Simulation summary

According to r2SCAN, interstitial O at the metastable form of the coincidence interface of C54 TiSi2(001) with N-terminated TiN(111) (most stable site, one solute atom per 1.38 nm², matched at 7:19 surface cells, rotated by 4.2°, TiN strained by -3.1% and -3.6%, with a the shortest axis and c the longest) (remark: an idealized interface, with no sites tried inside the TiN; the clean interface may be only metastable) has a minimum O-Si distance from the solute of 1.70 angstrom, a minimum O-Ti distance from the solute of 2.21 angstrom, a Bader charge of solute O of -1.68 e and an O solute Voronoi volume of 11.9 Å^3.
At the r2SCAN level, interstitial O at the coincidence interface of B20 CoSi(001) with O-terminated α-quartz SiO2(0001) (most favorable segregation site, 1 solute per 1.54 nm², supercell with 8:7 surface cells, rotation angle 0°, in-plane strains in SiO2 of 2.9% and 1.8%) (remark: an idealized interface, with no sites tried inside the SiO2; the partner has distorted; may not be fully relaxed; the host has moments that may be an artifact; the interface was relaxed in a higher electronic state) shows a minimum O-Si distance from the solute of 1.66 angstrom, a minimum O-Co distance from the solute of 2.05 angstrom, a Bader charge of solute O of -1.60 e and an O solute Voronoi volume of 12.1 Å^3.
According to r2SCAN, oxygen at the coincidence interface joining Ru(0001) to β-Si3N4(0001) (most favorable segregation site, 1 solute per 1.58 nm², supercell with 25:3 surface cells, rotation angle 30°, in-plane strains in Si3N4 of 2.6% and 2.6%) (remark: an idealized interface, with no sites tried inside the Si3N4) has a minimum O-Si distance from the solute of 1.65 angstrom, a minimum O-Ru distance from the solute of 2.00 angstrom, a Bader charge of solute O of -1.34 e and an O solute Voronoi volume of 10.5 Å^3.
At the r2SCAN level, oxygen incorporated interstitially at the coincidence phase boundary between (110)-oriented tetragonal WSi2 and Si-terminated, (111)-oriented cubic (3C) SiC (most favorable segregation site, 1 solute per 0.71 nm², supercell with 4:9 surface cells, rotation angle 0.2°, in-plane strains in SiC of -1.7% and -2.5%) (remark: an idealized interface, with no sites tried inside the SiC) shows a minimum O-Si distance from the solute of 1.66 angstrom, a minimum O-W distance from the solute of 2.20 angstrom, a Bader charge of solute O of -1.69 e, a magnetic moment of the O solute (Hirshfeld) of 0.00 μ_B and an O solute Voronoi volume of 11.0 Å^3.
According to r2SCAN, interstitial O at the coincidence interface of Si-terminated CoSi2(111) with Ta-terminated WC-type TaN(0001) (most stable site, one solute atom per 0.86 nm², matched at 7:12 surface cells, rotated by 10.9°, TaN strained by -2.2% and -2.2%) (remark: an idealized interface, with no sites tried inside the TaN) has a minimum O-Si distance from the solute of 1.80 angstrom, a minimum O-Ta distance from the solute of 2.01 angstrom, a Bader charge of solute O of -1.46 e and an O solute Voronoi volume of 10.5 Å^3.
At the r2SCAN level, interstitial oxygen at the (011) twin boundary in C54 TiSi2 (most stable site, one solute atom per 1.13 nm², with a the shortest axis and c the longest) shows a minimum O-Si distance from the solute of 1.69 angstrom, a minimum O-Ti distance from the solute of 2.10 angstrom, a Bader charge of solute O of -1.74 e and an O solute Voronoi volume of 10.8 Å^3.
At the r2SCAN+rVV10 level, interstitial O at the coincidence interface of C54 TiSi2(001) with two sheets of graphene (most stable site, one solute atom per 0.59 nm², matched at 1:4 surface cells, rotated by 0.1°, graphene strained by -2.8% and -3.4%, with a the shortest axis and c the longest) (remark: an idealized interface, with no sites tried inside the graphene) shows a minimum O-Si distance from the solute of 1.75 angstrom, a minimum O-Ti distance from the solute of 2.07 angstrom, a Bader charge of solute O of -1.65 e and an O solute Voronoi volume of 12.3 Å^3.